Calculated properties

GGA-PBEsol run on 3-atom Ta cluster on α-SiO2(101) (cristobalite) with a surface F density of 4.9 nm⁻², non-reacted adsorption configuration (remark: the same calculation in r2SCAN+rVV10 missed its lab check; rests on an intact structure that is metastable against reacting with the surface; the flat form isn't level) finished: energy of the heaped or upright form less the flat-lying form = 0.40 eV
GGA-PBEsol run on a 6-atom Ru cluster on TiN(111), with a full layer of O in the places of the next N, unreacted with the surface (remark: the same calculation in r2SCAN+rVV10 missed its lab check; an idealized termination) finished: energy of the heaped or upright form less the flat-lying form = -2.62 eV